Simulation summary

Q: What does r2SCAN+U give for sodium cuprate(III) (No. 12)?
A: The net magnetization is 0.0 μ_B/atom.

Q: What does r2SCAN give for SnZrMg₂ (No. 129)?
A: The net magnetization is 0.0 μ_B/atom.